Computed values

| compound | system | theory | remark | result |
|---|---|---|---|---|
| reaction Mo(C6H6)2* → Mo(cyclo[CCHCHCHCHCH])(C6H6)* + H* on Mo(110) precovered with 4.6 H per nm² | cell cross-section 1.75 nm^2 | harmonic transition-state theory on r2SCAN+rVV10//rev-vdW-DF2 | the same calculation in rev-vdW-DF2 missed its lab check on clean surfaces' barriers; may be too fast, as any rise to the separated fragments isn't counted | 200 °C forward rate constant, log10(k/s⁻¹) 6.2; 300 °C forward rate constant, log10(k/s⁻¹) 7.4; 400 °C forward rate constant, log10(k/s⁻¹) 8.2 |
| reaction Ru(C2H5)Cp(CO)2* + H* → Ru(C2H5)(CO)2* + CpH* on Ru(0001) | - | harmonic transition-state theory on r2SCAN+rVV10//rev-vdW-DF2 | the same calculation in rev-vdW-DF2 missed its lab check on barriers; only an estimate, as no saddle converged | lg(k_f/s⁻¹) at 200 °C, site-normalised, unit coverages 4.7; lg(k_f/s⁻¹) at 300 °C, site-normalised, unit coverages 6.4; lg(k_f/s⁻¹) at 400 °C, site-normalised, unit coverages 7.7; lg(k_rev/s⁻¹) at 300 °C, site-normalised, unit coverages 0.4 |